1. a parallel bilayer of BN midway between Ab Bc and Ab Ca stacking, sites lettered from the bottom, anions in capitals: optB86b-vdW (remark: not checked against measurements; sensitive to the choice of valence shells) energy relative to Ab Bc stacking 4.41 meV per unit cell, van der Waals gap (distance between facing atomic planes) 3.305 Å